{"formula": "W₂MnPtNi₂", "sg": "No. 99", "case": "biaxial ε∥ = -0.8%, (100) plane", "xc": "PBEsol", "magnetic moment per atom [Bohr magnetons per atom]": 0.0}
{"formula": "Hf2Co3Ni4", "sg": "C2/m", "xc": "PBEsol+SOC", "magnetic moment per atom [Bohr magnetons per atom]": 0.3}
{"formula": "CoPdNi", "sg": "No. 44", "xc": "OFR2", "magnetic moment per atom [Bohr magnetons per atom]": 0.9}
{"formula": "EuCoRh₄P₂", "sg": "No. 71", "xc": "HSE06", "magnetic moment per atom [Bohr magnetons per atom]": 0.9}
{"formula": "NiTa₂Cl₁₂", "sg": "No. 2", "xc": "LDA+U", "magnetic moment per atom [Bohr magnetons per atom]": 0.1}
{"formula": "Fe₂MnNi", "sg": "No. 225", "case": "using the Fe₂MnPt cell parameters", "xc": "r²SCAN", "magnetic moment per atom [Bohr magnetons per atom]": 2.6}
{"formula": "WCo₄Rh₄", "sg": "No. 8", "xc": "HSE12", "magnetic moment per atom [Bohr magnetons per atom]": 1.0}
{"formula": "manganese distannide (MnSn₂)", "sg": "No. 140", "case": "under uniaxial strain of +0.8% in the [001] direction", "xc": "v2-sregTM", "magnetic moment per atom [Bohr magnetons per atom]": 0.7}
{"formula": "Sn₄FeAl₂O", "sg": "No. 164", "xc": "GAM", "magnetic moment per atom [Bohr magnetons per atom]": 0.4}
{"formula": "Mn2CrSe4", "sg": "P-42m", "case": "on the lattice of Cu2CrSe4", "xc": "M06-SX", "remark": "doubtful", "magnetic moment per atom [Bohr magnetons per atom]": 0.6}
{"formula": "InCr₄NiSe₈", "sg": "No. 216", "xc": "r²SCAN", "magnetic moment per atom [Bohr magnetons per atom]": 0.9}
{"formula": "CoPd₅", "sg": "No. 65", "case": "at a pressure of 2.5 GPa", "xc": "r²SCAN", "magnetic moment per atom [Bohr magnetons per atom]": 0.6}
{"formula": "Mn₃Pt₄Ni", "sg": "No. 65", "case": "under uniaxial strain of +3.6% in the [100] direction", "xc": "PBEsol", "magnetic moment per atom [Bohr magnetons per atom]": 0.0}
{"formula": "Rb2CuMnCl6", "sg": "P-3m1", "xc": "mBEEF", "magnetic moment per atom [Bohr magnetons per atom]": 0.6}
{"formula": "BaIrSiO₆", "sg": "No. 149", "xc": "TM", "magnetic moment per atom [Bohr magnetons per atom]": 0.3}
{"formula": "FeMg₆Ge₂", "sg": "No. 189", "case": "biaxial ε∥ = -4.5%, (11-20) plane", "xc": "LDA", "magnetic moment per atom [Bohr magnetons per atom]": 0.2}